DFT (r2SCAN) gives Na3In3SeS5 (P31m, #157) a directionally averaged hole effective mass (harmonic mean) of 0.749 mₑ, a highest Γ-point phonon frequency of the simulation cell of 282.6 1/cm and an enthalpy of mixing ΔH_mix from the P-3m1 end members NaInSe2 and NaInS2 of 4.391 meV per atom.
DFT (PBEsol) gives ordered Cs0.5Rb0.5CaAs0.5Sb0.5 (P4mm, #99) (remark: doubtful) a directionally averaged hole effective mass (harmonic mean) of 0.857 mₑ.
DFT (PBEsol) gives LiBeAs (P63/mmc) a directionally averaged hole effective mass (harmonic mean) of 0.372 mₑ, an arithmetic mean of the Voigt and Reuss shear moduli of 39.03 GPa, a VRH-averaged elastic modulus E of 93.41 GPa, a stiffness matrix element C11 of 192.6 GPa and a stiffness matrix element C12 of 50.03 GPa.
r2SCAN+D3(BJ)-ATM predicts that ordered BaYAgS2Te0.5Se0.5 (Amm2, #38) (remark: doubtful) has a directionally averaged hole effective mass (harmonic mean) of 0.671 mₑ.
DFT (r2SCAN) gives Na2SrSbF (P4/mmm, #123) (remark: doubtful: two programs disagree under PBEsol) a directionally averaged hole effective mass (harmonic mean) of 0.307 mₑ.
rVV10 predicts that ordered P2Se0.25S0.75 (P1, #1) (remark: doubtful: the gap is so narrow that the bands may be inverted) has a directionally averaged hole effective mass (harmonic mean) of 0.589 mₑ.
DFT (PBEsol) gives NaLiS (P4_2/mmc, #131) (remark: doubtful) a directionally averaged hole effective mass (harmonic mean) of 0.873 mₑ.
MS1 gives CaSc2ZrO6 (R-3) (remark: doubtful) a directionally averaged hole effective mass (harmonic mean) of 2.677 mₑ.
DFT (r2SCAN) predicts that B2NP (Pmn21) has a directionally averaged hole effective mass (harmonic mean) of 0.353 mₑ.
DFT (r2SCAN) gives Sr3Sb2O8 (R-3m) (remark: doubtful) a directionally averaged hole effective mass (harmonic mean) of 2.567 mₑ.
DFT (r2SCAN) predicts that SrSnSO6 (P312) (remark: doubtful) has a directionally averaged hole effective mass (harmonic mean) of 4.586 mₑ.
vdW-DF2 gives Pb2Sn2Se2TeS (Cm) (remark: doubtful) a directionally averaged hole effective mass (harmonic mean) of 0.249 mₑ.